trigonal MgCd3Se2Te2 (space group P3m1, no. 156), neutral V_Te defect (site 3 of 4), 48-atom supercell, elemental reference states
functional: DFT (LDA)
remark: doubtful: it includes the strain energy of another functional's geometry
E_form: 3.75 eV

LuBiO4 (space group P2/c), (001) surface, 10.8 Å film
functional: DFT-r2SCAN
surface formation energy: 1.20 J m-2

monoclinic Cd2Zn3SSe4 (space group C2, no. 5), (100) surface plane, 13.7 Å thick layer
functional: DFT-PBEsol
theoretical Eg (direct): 0.951 eV

tetragonal Be2Zn3SSe4 (space group I-4m2, no. 119), (100) surface plane, 5.7 Å thick layer
functional: HISS
theoretical VBM–CBM gap: 2.87 eV

tetragonal Mg2Y3Sc (space group P4/mmm, no. 123), (101) surface plane, 7.0 Å thick layer
functional: DFT-HSE06
remark: doubtful: the cells may differ in a second way, such as a distortion that only some of them made, so their differences needn't come from the stated change
work function φ: 3.19 eV

LaPdPb (space group P-62m), (10-10) surface, 20.1 Å film
functional: r2SCAN+rVV10
surface formation energy: 1.23 J m-2

orthorhombic Sr2Pd3P3 (space group Immm, no. 71), Ca_Sr defect (next to 6 P and 8 Pd), dopant: Ca, 25%
functional: DFT-r2SCAN
N(E) within ~0.4 eV of EF: 0.333 states/eV per atom

tetragonal Mg4Pd5Cu (space group P4/mmm, no. 123), (101) surface plane, 12.3 Å thick layer
functional: DFT-HSE06
work function φ: 3.64 eV

AuCu5Sn4Bi2 (space group P3m1), neutral Sn vacancy (site 3 of 4), 36-atom cell
functional: DFT-r2SCAN
N(E) within ~0.4 eV of EF: 0.365 states/eV per atom

monoclinic Hf4ZrC2N3 (space group C2/m, no. 12), (100) surface plane, 18.6 Å thick layer
functional: HSE12
work function φ: 3.82 eV

NbCoSi (space group P4/nmm), (001) surface, 18.5 Å film
functional: DFT-PBEsol
work function φ: 3.42 eV

monoclinic Lu2SiO5 (LSO) (space group P21/c, no. 14), Cu_Si defect, site fraction 1/4
functional: DFT-HSE06
lattice parameter a: 9.158 angstrom
lattice parameter b: 6.658 angstrom
unit cell dimension c: 6.679 angstrom
mean distance between the dopant and its 4 nearest neighbours: 1.807 angstrom
relative change in volume per atom: 1.860 %